Q: What does DFT (PBE) give for GaP (R-3m, No. 166)?
A: The lattice constant a is 3.885 Å, the lattice constant c is 19.30 Å, the density is 3.977 g/cm³ and the mean distance to the nearest neighbour is 2.312 Å.
As measured, GaP (cubic -43m, F-43m) has a density of 4130 kg/m³.

Q: What does MACE-MPA-0 (machine-learned potential) give for HfN6Ti5 (C2/m, No. 12) (uniaxial strain ∥ [100]: -0.8%)?
A: The energy relative to the unstrained cell is 0.788 meV/atom and the uniaxial stress, positive in tension is -3.183 GPa.

Task: estimate the vdW-DF-C09 result for GaBSb2 (R3m) (remark: doubtful).
Answer: density of states within about 0.2 eV of the Fermi level 0.038 states/eV per atom

Task: estimate the DFT (PBE) result for AlInN6Sc4 (C2/m, No. 12) (uniaxial strain ∥ [001]: -1%) (remark: doubtful).
Answer: mean electronic relative permittivity 9.245 and long-wavelength refractive index (mean over directions) 3.041

Task: estimate the DFT (PBEsol) result for CuW (Pm-3m, No. 221) (remark: without LO-TO splitting).
Answer: highest zone-center phonon 205 cm⁻¹

Task: estimate the DFT (PBEsol) result for Ge2O6Sn (C2, No. 5) (at the lattice parameters of SnSi2O6).
Answer: mean distance to the nearest neighbour 1.771 Å and mean distance from the Ge site to its 4 nearest neighbours 1.757 Å

Task: estimate the r2SCAN meta-GGA result for InLa2Ni2 (P4/mbm, No. 127) ([110]–[001] shear strain: +1.5%).
Answer: density of states within about 0.2 eV of the Fermi level 0.663 states/eV per atom, energy relative to the unstrained cell 0.584 meV/atom and shear stress 0.553 GPa

Task: estimate the GLLB-SC result for HgI6Pb2 (P3m1, No. 156).
Answer: electron effective mass 0.85 electron masses

Q: What does DFT (PBEsol) give for MgCdZn2Se4 (Cm)?
A: The volume is 24.8 Å³ per atom.

Q: What does WC give for NbO6Pb2Ti (P4/mmm, No. 123) (at 10 GPa)?
A: The density of states within about 0.2 eV of the Fermi level is 0.221 states/eV per atom.

Q: What does r2SCAN meta-GGA give for TiPtS4 (P2/m) (remark: doubtful)?
A: The electron effective mass is 0.46 electron masses.

Task: estimate the MACE-MPA-0 (machine-learned potential) result for CHfOSr (P3m1, No. 156).
Answer: bulk modulus 103 GPa